Calculated properties

| Formula | Symmetry | System | observed | Method | Remark | Result |
|---|---|---|---|---|---|---|
| WV2O6 | No. 5 | FM ordering | - | r2SCAN meta-GGA | - | magnetic moment per atom 0.44 μB per atom |
| α-PbO2-type SnO2 | No. 60 | -1.5% (100) biaxial strain | unstrained SnO2 (P42/mnm): electron mass = 0.3 m_e (density-of-states) | optB88-vdW | - | electron band mass 0.17 m0 |
| TiSb3P | No. 6 | - | - | r2SCAN meta-GGA | - | cell volume per atom 24.1 Å³/atom |
| epsilon-Fe | - | ↑↑ spin arrangement | Fe (fcc, Fm-3m): ordered moment = 0.7 μB (for Fe, metastable fcc phase) | DFT (PBEsol) | - | density of states N(E) averaged over approximately EF ± 0.4 eV 1.274 states/eV per atom; largest atomic spin magnetic moment 0.000 μ_B |
| SrScNi2Ga2 | P-3m1 | - | - | HSE06 hybrid DFT | - | cell volume per atom 19.4 Å³/atom |
| Ba2Cu2Cd2O5 | No. 12 | - | - | GAM | - | formation energy per atom -1.16 eV per atom |
| CrNi | No. 123 | - | - | SCAN | - | magnetic moment per atom 0.08 μB per atom |
| Pb7SiC4 | P3m1 | - | - | rVV10 | - | cell volume per atom 25.4 Å³/atom |
| HfNbN | No. 129 | - | - | r2SCAN meta-GGA | - | elastic stiffness constant C33 408.6 GPa; elastic stiffness constant C44 117.2 GPa; VRH Poisson's ratio 0.269; longitudinal sound speed in the polycrystalline material 5.821 km/s; transverse acoustic velocity vT in polycrystalline form 3.273 km/s; Debye temperature from elastic wave velocities 449.3 K |
| infinite-layer nickelate GdNiO2 | - | under 12 GPa pressure | - | PBEsol+U | - | density of states N(E) averaged over approximately EF ± 0.2 eV 0.304 states/eV per atom; Fermi velocity averaged over the Fermi surface 5.139 10⁵ m/s; DOS spin polarization near EF 14.56 %; largest atomic spin magnetic moment 6.875 μ_B |
| Ti3Co3IrAl | C2221 | - | - | EV93 | - | density of states N(E) averaged over approximately EF ± 0.4 eV 0.578 states/eV per atom; DOS spin polarization near EF 59.75 %; largest atomic spin magnetic moment 1.148 μ_B |
| NbPt8 | No. 139 | - | - | r2SCAN meta-GGA | - | density of states N(E) averaged over approximately EF ± 0.2 eV 0.850 states/eV per atom |
| CoWAs2 | No. 194 | - | - | MACE-MPA-0 (machine-learned potential) | - | bulk elastic modulus 169 GPa |
| Zr2MnZn | No. 123 | under 2.5 GPa pressure | - | DFT-LDA | - | density of states N(E) averaged over approximately EF ± 0.2 eV 0.741 states/eV per atom; Fermi velocity averaged over the Fermi surface 3.644 10⁵ m/s |
| Li3SbO4 | No. 139 | - | - | SevenNet-0 (machine-learned potential) | - | elastic stiffness constant C44 76.09 GPa; VRH Poisson's ratio 0.155; longitudinal sound speed in the polycrystalline material 6.170 km/s; transverse acoustic velocity vT in polycrystalline form 3.943 km/s; Debye temperature from elastic wave velocities 606.3 K |
| BaSrCa4P2As2 | No. 107 | fixed BaSrCa4P2Sb2 cell | - | DD-RSH-CAM | - | calculated band-gap energy 1.94 eV |
| CaGa2Se2Te2 | No. 66 | +1.2% (001) biaxial strain | - | r2SCAN meta-GGA | - | cell volume per atom 29.4 Å³/atom |
| MgAgInTe3 | No. 8 | fixed MgAgGaTe3 cell | - | HSE06 hybrid DFT | - | calculated band-gap energy 1.37 eV |
| UAgAl | P63/mmc | - | - | r2SCAN meta-GGA | - | density of states N(E) averaged over approximately EF ± 0.2 eV 0.696 states/eV per atom; DOS spin polarization near EF 41.80 %; largest atomic spin magnetic moment 2.930 μ_B |
| ordered Sn0.2Si0.8 | No. 119 | -2% (001) biaxial strain | - | r2SCAN meta-GGA | - | calculated lowest direct band-gap energy E_dir 0.437 eV |
| Cu3Au-type Ni3Sn | - | +1% (001) biaxial strain | - | OFR2 | doubtful: the average over energy may be far from the value at the Fermi level itself, and can even change the other way | density of states N(E) averaged over approximately EF ± 0.2 eV 0.686 states/eV per atom |
| CdSiF6 | No. 148 | - | - | DFT (PBEsol) | without LO-TO splitting | highest optical phonon frequency at Γ 700 cm⁻¹ |
| CTe2 | Pa-3 | - | - | rVV10 | doubtful: the result may have an error that comes from the set-up or the analysis | electron band mass 1.26 m0 |
| TaPt2Se3Te3 | Cm | at 8 GPa | - | HSE06+D3(BJ) | - | calculated band-gap energy 0.00 eV |